clean (0001) surface of ruthenium, reacted BuSH (split into C4H9S (on Ru) and H (on Ru)), surface coverage 0.99 nm⁻² by r²SCAN on r²SCAN+rVV10 geometries (remark: other products may be lower) -> work function Φ of the adsorbate/substrate system 3.99 eV